{"compound": "gas-phase dissociative electron attachment e⁻ + SnCpCl3 → SnCl3 + Cp⁻", "method": "B2GP-PLYP-D3(BJ)//ωB97X-D3(BJ)", "remark": "not checked against measurements", "reaction threshold energy from thermochemistry at 0 K [eV]": 0.49}
{"compound": "cubic W (wolfram)", "space_group": "Im-3m, no. 229", "system": "substitutional vanadium dopant", "method": "LAK + defect scattering theory", "remark": "spin-orbit coupling would change it", "dρ_0/dc (c → 0) [μΩ cm per at.%]": 0.207}
{"compound": "H2O(a) → OH(a) + H(a) on the Cu(111) facet", "method": "rev-vdW-DF2", "length of the breaking O-H bond in the transition state [angstrom]": 1.41, "magnitude of the imaginary vibrational wavenumber at the saddle point, slab kept rigid [cm^-1]": 1254, "Bader charge on the adsorbate in the transition state (net) [e]": -0.44, "ZPE(TS) − ZPE(reactant state) [eV]": -0.22}
{"compound": "pseudomorphic Al overlayer on clean MgO(100)", "system": "3 monolayers", "method": "r²SCAN+rVV10", "WF [eV]": 4.40, "nearest-neighbour distance between first-layer atoms and substrate O atoms [angstrom]": 2.26, "Bader charge per atom in the first layer [e]": -0.09, "absolute value of the Hirshfeld-projected spin moment per atom, top layer [Bohr magnetons]": 0.00}
{"compound": "rutile SnO2", "space_group": "P42/mnm", "system": "Zr on Sn's site, charge 0, atom: O with 2 Sn at 2.05 to 2.07 Å and 1 Zr at 2.09 Å, 2.1 Å from the defect", "method": "HSE06 ΔSCF on r²SCAN geometries", "remark": "such values missed their lab check", "O 1s core-level shift (CLS) referenced to the ideal bulk crystal [eV]": -0.18}
{"compound": "nonpolar o-phase (Pbcn) Hf0.5Zr0.5O2 (100) film with 6 layers of metal ions and vacuum on both sides", "system": "indexed on a 4.9 × 5.7 × 5.2 Å cell, Hf and Zr in alternate planes, at +3% biaxial strain, bare", "method": "r²SCAN+rVV10", "remark": "not checked against measurements", "mean bond length in cation plane 1 from each surface, averaged over both sides [angstrom]": 2.015, "mean bond length in cation plane 2 from each surface, averaged over both sides [angstrom]": 2.097, "mean bond length in cation plane 3 from each surface, averaged over both sides [angstrom]": 2.100}
{"compound": "neutral Xe atom interacting with a neutral Au atom in vacuum", "system": "lowest electronic state found, relative to the separate atoms", "method": "scalar-relativistic Hartree-Fock", "remark": "not checked against measurements", "interaction energy at a separation of 0.4 Å [eV]": 9023.4, "interaction energy at a separation of 0.45 Å [eV]": 6318.3, "interaction energy at a separation of 0.5 Å [eV]": 4585.2, "interaction energy at a separation of 0.6 Å [eV]": 2579.8, "interaction energy at a separation of 0.7 Å [eV]": 1503.1, "interaction energy at a separation of 0.8 Å [eV]": 910.8}
{"compound": "gas-phase dissociative electron attachment e⁻ + MoCp2H → MoCpH⁻ + Cp", "method": "r²SCAN-D4//ωB97X-D3(BJ)", "remark": "not checked against measurements", "reaction threshold energy from thermochemistry at 0 K [eV]": 3.81}
{"compound": "a shorted capacitor of polar (Pca21) Hf0.5Zr0.5O2 (111) between Ru(0001) electrodes", "system": "6 cation planes thick, ordered alloy, hcp Ru strained to fit the film, abrupt single-domain model, polarization counted from cubic fluorite, with W in place of all the outermost cations and 1 O added for each outermost cation at its top interface, polarized away from the top interface, planes counted from the interface that the polarization points away from", "method": "r²SCAN+rVV10", "remark": "not checked against measurements; the film became distorted at an interface", "LDOS at EF (cation plane 1) [per eV per cation]": 0.99, "LDOS at EF (cation plane 2) [per eV per cation]": 0.012, "LDOS at EF (cation plane 3) [per eV per cation]": 0.00054, "LDOS at EF (cation plane 4) [per eV per cation]": 0.00033, "LDOS at EF (cation plane 5) [per eV per cation]": 0.0058, "LDOS at EF (cation plane 6) [per eV per cation]": 0.11}
{"compound": "amorphous In-Ga-Zn-O (In:Ga:Zn = 10:1:1)", "system": "O atom (bonded to 4 In; 2.78 Å from the defect) at an O vacancy (charge 0; the missing O was bonded to 3 In; nearest metals In at 1.9 Å, In at 2.0 Å, In at 2.3 Å, In at 3.5 Å and In at 3.8 Å)", "method": "LAK on r²SCAN geometries", "remark": "such values missed their lab check; a learned potential made the glass; it may ionize in a larger cell", "¹⁷O quadrupolar coupling constant C_Q [MHz]": -2.09}
{"compound": "formation of Ta(HF)(NH)F* from Ta(NH2)F2* on the N-terminated (10-11) facet of ε-phase TaN", "method": "RPBE//rev-vdW-DF2", "activation energy from the adsorbed reactant [eV]": 2.01}
{"compound": "OH-terminated amorphous TiO2 (4.1 OH nm⁻²)", "system": "tricarbonyl(trimethylenemethane)ruthenium adsorbed, 1.46 nm² cell", "method": "rev-vdW-DF2//r²SCAN+rVV10", "remark": "not checked against measurements; one patch of a glass that a learned potential made", "adsorption energy for molecular (undissociated) adsorption, negative if favorable [eV]": -0.67}
{"compound": "hexagonal CdSe (cadmium(II) selenide)", "space_group": "P6_3mc, no. 186", "system": "slip by 1/3[2-1-10] on (0001), in the shuffle set", "method": "DFT-r2SCAN", "remark": "not checked against measurements", "unstable stacking fault energy γ_usf with in-plane relaxation also allowed [mJ/m²]": 422, "fraction of the full slip at which the generalized stacking fault energy peaks, also relaxed laterally": 0.5}
{"compound": "amorphous In-Ga-Zn oxide (In:Ga:Zn = 1:3:2)", "system": "Ga atom (bonded to 4 O at 1.82 to 1.86 Å), defect-free, quenched sample 3", "method": "DFT-r2SCAN", "remark": "such values missed their lab check; a learned potential made the glass", "⁷¹Ga NMR quadrupolar coupling parameter C_Q [MHz]": -13.7, "EFG asymmetry parameter η": 0.74}
{"compound": "D022 titanium trialuminide", "space_group": "I4/mmm, no. 139", "system": "D022 structure", "method": "DFT-r2SCAN", "a-axis lattice constant [angstrom]": 3.8247, "length of lattice vector c [angstrom]": 8.5614, "experiment": "a = 3.85, c = 8.59 Å (D0_22)"}
{"compound": "Si-Si bond oxidation by HOCl in water (silicon cluster model SiH2(SiH3)-SiH3)", "system": "3 further explicit waters, etchant at 1 mol/L, one-step oxidation", "method": "B3LYP-D4/C-PCM", "remark": "this method missed its lab check", "free energy difference at 25 °C between the two points that fix the ωB97M-V barrier (upper minus lower) [kJ/mol]": 99.8}